Computed values

r²SCAN+rVV10 run on α-cristobalite SiO2(101) with 4.9 single silanols per nm², band of the symmetric C-H stretch of CH3 bonded to O (2 modes per cell) at the reacting site after the step O-H* + Si(nPr)(OMe)3 → O-Si(nPr)(OMe)2* + MeOH, 1.6 nm² cell (remark: such values missed their lab check in r2SCAN+rVV10; the product may have lower forms) finished: lower end of the band's harmonic frequency range = 3004 cm^-1, highest harmonic frequency in the band = 3016 cm^-1, band position in the harmonic approximation with the electric vector perpendicular to the surface = 3007 cm^-1, harmonic vibrational wavenumber for polarisation in the surface plane = 3014 cm^-1